First-principles data

Ta7Cr6 (10-11) surface (R-3m, No. 166), film 12.6 angstroms in thickness by N12 → density of states within about 0.2 eV of the Fermi level 1.085 states/eV per atom
TiSn2S2Te3Se (Cm) by rev-vdW-DF2 → volume 27.1 Å³ per atom
PtCu3 (Pm-3m), Bi substituting for Cu, 1 in 24 by DFT (r2SCAN) → lattice constant a 3.725 Å, mean distance from the doped site to its 12 nearest neighbours 2.748 Å, change in volume per atom 3.425 %
RaSnF6 (R-3) by HISS+SOC → computed band gap 8.66 eV
ordered CsMgZn3As1.5P1.5 (C2, No. 5) by r2SCAN-L → hole mass (harmonic mean over directions) 0.415 m_e
CeRuAsO (101) surface (P4/nmm, No. 129), film 10.8 angstroms in thickness by DFT (PBEsol) → mean distance to the nearest neighbour 2.309 Å, distance between the film's outermost nuclei 9.460 Å, shortest distance between two atoms 2.149 Å
AuNiSb (F-43m, No. 216) by DFT (PBEsol) → volume 17.9 Å³ per atom
ScOBr (Pmmn), sheet, 1 layer by DFT (LDA) → ionization potential 7.42 eV
LuNiAl2 (Cmcm) by r2SCAN-L → computed band gap 0.00 eV
HfNbIn (I4mm), (110) surface, 17.5 Å film by PET-OMAD-S (machine-learned potential) → surface energy 1.74 J/m²
Na3HgF6 (R3, No. 146), In_{Hg}, 1 out of 4 by HSE12s (remark: doubtful: the average over energy may be far from the value at the Fermi level itself, and can even change the other way) → density of states within about 0.4 eV of the Fermi level 0.412 states/eV per atom
TiGeN2O (Cc, No. 9) by MACE-MPA-0+D3(BJ) (machine-learned potential) → shear modulus (Hill average) 31.28 GPa, Young's modulus (Hill average) 73.80 GPa, Poisson's ratio (Hill average) 0.180, longitudinal speed of sound in a polycrystal 4.711 km/s, transverse speed of sound in a polycrystal 2.944 km/s, elastic Debye temperature 390.3 K